Calculated properties

| crystal | space group | functional | result |
|---|---|---|---|
| K3CuS2 | P42/mcm | HSEsol | volume 29.2 Å^3/atom |
| L10 NiCu | P4/mmm | DFT-r2SCAN | site magnetic moment (max.) 0.37 μ_B; magnetisation μ0M 0.20 T; absolute value of the spin polarization at EF 57 %; FM stabilisation energy against the most favourable competing order 6 meV per magnetic atom |